[LAK on r2SCAN geometries] Ga2O3 (amorphous), O atom (bonded to 3 Ga; 3.23 Å from the defect) at interstitial H (charge +1; as a hydroxyl; nearest metals Ga at 2.2 Å, Ga at 2.3 Å, Ga at 2.6 Å, Ga at 2.9 Å and Ga at 2.9 Å) (remark: such values missed their lab check; a learned potential made the glass; includes a lasting rearrangement of the glass): NQCC C_Q for ¹⁷O = 5.86 MHz
[HSE06 ΔSCF on r2SCAN+rVV10 geometries] amorphous SiO2 with a surface OH density of 4.1 nm⁻², S atom (in CH3O3S; bonded to 3 O and C) of the adsorbed product of the step OH* + MeSO3H → O3SMe* + H2O, areal coverage of 0.69 per square nanometer (remark: not checked against measurements; one small patch, and a learned potential made the glass; the surface is metastable, as it has a lower form; the product may have lower forms): chemical shift ΔEb of the S 2p3/2 core level relative to S with 3 O and one C as bonded neighbours in an isolated CH3SO3H molecule = 0.05 eV
[RPBE] Ti at the Cu(111)/C-terminated 3C-SiC(-1-1-1) coincidence interface, one impurity atom per 0.72 nm², near-coincidence match of 13:9 surface cells, in-plane rotation 13.9°, misfit accommodated by straining SiC -1.4% and -1.4% (remark: the same calculation in r2SCAN missed its lab check; an idealized interface, with no sites tried inside the SiC): Rice-Wang embrittlement energy per solute atom, signed negative for embrittlers and positive for cohesion enhancers, solute ending up on the Cu fracture surface = 1.65 eV
[r2SCAN] monoclinic zirconium oxide in P21/c, Pd-for-Zr substitution (Pd_Zr), q = 0 (remark: such values missed their lab check): initial-state O 1s core-level shift (ΔBE) from the pristine host for one atom in the shell 2.0 Å from the defect center, 4th of the shell's 4 site classes in descending order of value = 0.43 eV, initial-state O 1s core-level shift (CLS, binding-energy scale) from the perfect lattice for one atom in the shell 2.0 Å from the defect center, ranked 3rd of the shell's 4 site classes by decreasing value = 0.61 eV, initial-state O 1s core-level shift (ΔBE) from pristine bulk for one atom in the shell 2.0 Å from the defect center, ranked 2nd of the shell's 4 site classes by decreasing value = 0.69 eV, O 1s binding energy shift from the defect-free crystal in the initial-state approximation, for one atom 2.0 Å from the defect centre (highest value of 4 site types at this distance) = 0.98 eV, ΔEB(O 1s) w.r.t. perfect bulk (initial-state approx., 1 atom, 2.1 Å from defect center) = 0.35 eV, ΔEB(O 1s) w.r.t. perfect bulk (initial-state approx., 1 atom, 2.2 Å from defect center) = 0.18 eV
[RPBE//rev-vdW-DF2] Ru(cyclo-CH2CHCHCHCHCH)(CO)3* → Ru(CO)3* + cyclo-CH2CHCHCHCHCH* on Ru(10-15) (remark: this method puts whole depositions too far uphill): ΔE_rxn (species adsorbed separately) = -1.46 eV
[r2SCAN] Pt(111) without adsorbates, one impact of a neutral 6.8 eV Xe atom, incident axis tilted 45° from the surface normal, two top-layer Pt atoms 0.70 and 1.57 Å off axis, slab T = 0 K, at the time step of largest force on the projectile (remark: not checked against measurements; one trajectory, not a mean): potential energy referenced to the undisturbed surface and a distant projectile = 3.39 eV
[r2SCAN-D4//ωB97X-D3(BJ)] gas-phase dissociative electron attachment e⁻ + SbH2(SMe) → SbH2⁻ + SMe (remark: not checked against measurements): thermodynamic threshold energy at 0 K = 0.99 eV
[r2SCAN+rVV10] Ir(111) with its terrace covered by 3.9 Cl per nm², etch step *IrCl3 + *Cl → IrCl4(g) (the Ir is an adatom, and takes Cl from the terrace), lateral cell area of 1.02 nm²: r(Ir-Cl) at the TS, bond formed = 2.74 angstrom, r(Ir-Cl) at the TS, bond broken = 4.34 angstrom, lower limit of the imaginary vibrational frequency at the transition state = 106 1/cm
[binary-encounter-Bethe (BEB) theory on Hartree-Fock orbitals with an ωB97M-V threshold] gaseous NiCl(NH2), name: amidochloronickel (remark: not checked against measurements; its ionization threshold is unsure; Hartree-Fock's electronic state may differ from DFT's): electron-impact ionisation rate coefficient for Maxwellian electrons at kT = 2 eV = 2.1e-16 m³/s, electron-impact ionisation rate coefficient for Maxwellian electrons at kT = 3 eV = 1.8e-15 m³/s, electron-impact ionisation rate coefficient for Maxwellian electrons at kT = 5 eV = 1.1e-14 m³/s, electron-impact ionisation rate coefficient for Maxwellian electrons at kT = 10 eV = 5.9e-14 m³/s
[HSE06] monoclinic hafnium dioxide in P21/c, Mo-for-Hf substitution (Mo_Hf), μ_tot(q = 0) = 2 μB, μ_tot(q = -1) = 3 μB (remark: the host also self-traps holes; such barriers missed their lab check, and real ones can be far lower): Marcus barrier for valence-band hole capture by the -1 charge state = 1.23 eV
[rev-vdW-DF2] reaction Si3H8* → SiH3SiH2* + SiH3* on Si-terminated tetragonal MoSi2(112) precovered with 16.9 Si per nm², simulation cell of 1.24 nm² in the surface plane (remark: not checked against measurements; the surface itself rearranges; the layer rearranges into a lower form than its reference; the layer has a lower arrangement that the search missed): ΔE_rxn (species adsorbed separately) = -1.39 eV
[HSE06] F on O's site in amorphous In-Zn oxide (In:Zn = 2:1), at an O site originally bonded to Zn at 1.90 Å, In at 2.05 Å, In at 2.08 Å, Fermi level at the conduction band minimum, against ½F2 and ½O2 (remark: a learned potential made the glass; not checked against measurements; one site in one model; the ion has left its site, so it's more like an interstitial near a neutral vacancy; includes a lasting rearrangement of the glass): defect formation energy, q = -1 = 0.38 eV
[PBEsol] W_6 cluster on the clean Ti-terminated TiN(111) surface, most favorable adsorption geometry found, cluster unreacted with the surface (remark: the same calculation in r2SCAN+rVV10 missed its lab check; a larger cell may hold a lower, longer shape; the slab's magnetism may be an artefact): per-atom energy with the bulk metal as zero = 1.45 eV, binding energy per atom relative to free atoms (positive = bound) = 7.69 eV, ΔE of fission into supported clusters of size 4 and 2 = 1.48 eV, ΔE of fission into supported clusters of size 3 and 3 = 1.87 eV
[RPBE//rev-vdW-DF2] CH3C(CH3)NH on Si-terminated TaSi2(10-12) (remark: the same calculation in rev-vdW-DF2 missed its lab check): adsorption energy ΔE_ads (exothermic negative) = -0.59 eV, formation energy w.r.t. CH4(g) + NH3(g) + H2(g) = 2.89 eV
[r2SCAN ΔSCF on r2SCAN+rVV10 geometries] gaseous aminotrimethylsilane (SiMe3(NH2)), N atom (bonded to 2 H and Si), free gas-phase molecule: binding energy Eb of the nitrogen 1s level with respect to the vacuum level on a scale anchored to one measured peak = 404.08 eV, N 1s core-level shift with respect to N bound to 3 H atoms in gaseous NH3 = -1.44 eV, initial-state contribution to the N 1s core-level shift relative to N bonded to 3 H in gas-phase NH3 = -0.41 eV, N 1s final-state shift (screening part only) vs. N bonded to 3 H in NH3(g) = -1.03 eV
[r2SCAN + dilute-defect thermodynamics] PtAl in P213, Al vacancy (V_Al) (remark: not checked against measurements): effective defect formation energy in the stoichiometric compound at low temperature = 1.66 eV